DFT (r2SCAN) predicts that Al7 Si1 in P4/mmm, no. 123 (remark: doubtful) has a density of states within about 0.4 eV of the Fermi level of 0.353 states/eV per atom. r²SCAN+D3(BJ)-ATM predicts that Ge2 O12 Si3 Zr1 in P1, no. 1 (remark: doubtful: it includes the strain energy of another functional's geometry) has an energy of mixing from GeSiO4 and ZrSiO4 in the P2 structure of 1.313 meV/atom. HSE06@PBE predicts that Li4Zn3CdP4 in P-43m has a computed band gap of 2.04 eV. PBE+D3 predicts that a two-dimensional structure of Ge1 Hg2 O4 in Fddd, no. 70 (2 layers) has a computed smallest direct gap of 2.548 eV. DFT (LDA) gives S5 Se1 Ti1 Zr1 in Pm, no. 6 (remark: doubtful: it includes the strain energy of another functional's geometry) a formation energy of -1.31 eV/atom. DFT-PBEsol gives Hf1 N3 Nb1 Zr1 in Fmm2, no. 42 a lattice constant a of 4.474 Å, a lattice constant b of 4.475 Å, a lattice constant c of 13.45 Å, a density of 9.980 g/cm³, a mean distance to the nearest neighbour of 2.208 Å and a mean distance from Hf to its 6 nearest neighbours of 2.227 Å. r²SCAN+D3(BJ) gives a neutral O vacancy (V(O)) (next to 1 Nb) in tetragonal perovskite KNbO₃ (30-atom cell) (remark: doubtful: the moment doesn't fit the electron count, so bands are partly filled on this k-mesh) a net spin moment of the cell of 0.623 μB and a largest spin moment on one atom of 0.052 μB. rSCAN predicts that Ir1 Te2 in C2/m, no. 12 has a density of states within about 0.4 eV of the Fermi level of 0.244 states/eV per atom. DFT-PBE gives Cr replacing Fe (Cr(Fe)) in Fe1 Ni2 in I4/mmm, no. 139 (1 in 9) (remark: doubtful) a substitution energy of 0.22 eV. MACE-MPA-0+D3(BJ) (machine-learned potential) predicts that rhombohedral Bi₂Se₃ in R3̄m, no. 166 has a formation energy of -0.45 eV/atom. Experiment gives it a formation enthalpy of -33.45 kcal/mol (298 K, thermochemical measurement). DFT-PBEsol predicts that Al3 Ni2 Ru1 in Cmmm, no. 65 has a lowest optical phonon at the zone centre (negative if imaginary) of 148.1 cm⁻¹. PW91 gives a neutral V interstitial in Ti3VO8 in P1 (36-atom cell) a net spin moment of the cell of 8 μB and a largest spin moment on one atom of 2.123 μB. DFT-PBE gives Al1 In6 in C2/m, no. 12 a lattice constant a of 11.66 Å, a lattice constant b of 3.331 Å, a lattice constant c of 9.405 Å, a density of 6.510 g/cm³, a mean distance to the nearest neighbour of 3.161 Å and a β of the conventional cell of 91.13 °. DFT-PBE gives the (11-20) surface of Y2Ni2BiSb in R3m (9.1 Å film) a mean distance to the nearest neighbour of 2.658 Å, a distance between the film's outermost nuclei of 7.257 Å and a shortest distance between two atoms of 2.566 Å. DFT (LDA) predicts that a Nb2 O5(010) slab in Pmmn, no. 59 (6.4 Å film) has an electron affinity of 4.24 eV. As measured, Nb2 O5 (phase not stated) has an electron affinity of 4.25 eV (from conduction band minimum versus vacuum). DFT-PBE predicts that Al1 In1 P1 Sb1 in P3m1, no. 156 (remark: without LO-TO splitting) has a highest zone-center phonon frequency of 321 cm-1. GLLB-SC predicts that S3 Se3 Sn2 Zr1 in Cm, no. 8 has a hole mass (harmonic mean over directions) of 0.464 m_e. DFT-PBEsol predicts that In1 N5 Sc4 in Immm, no. 71 (remark: without LO-TO splitting) has a highest zone-center phonon frequency of 621 cm-1. DFT-PBEsol predicts that Hf replacing Ti (Hf(Ti)) in Ti1 W1 in Cmmm, no. 65 (12.5% Hf) has a density of states within about 0.4 eV of the Fermi level of 1.174 states/eV per atom. MACE-MPA-0 (machine-learned potential) predicts that Sb3Al3P2As4 in Cm has a volume of 24.5 Å³/atom. DFT-PBEsol gives a neutral Ta vacancy (V(Ta)) in a sheet of S2 Ta1 (36-atom cell) a density of states within about 0.4 eV of the Fermi level of 0.363 states/eV per atom. SevenNet-l3i5 (machine-learned potential) predicts that a neutral Ga-on-Mn antisite (Ga(Mn)) in Ga4 Mn1 in Im3̄m, no. 229 (30-atom cell, Mn-rich) has a formation energy of 2.74 eV. DFT-PBEsol gives an Al4 Ni3(001) slab in C2/m, no. 12 (9.1 Å film) a work function of 4.28 eV. RPBE predicts that Hf replacing Nb (Hf(Nb)) in C1 N2 Nb2 Ta1 in Immm, no. 71 (10% Hf) has a density of states within about 0.4 eV of the Fermi level of 0.395 states/eV per atom.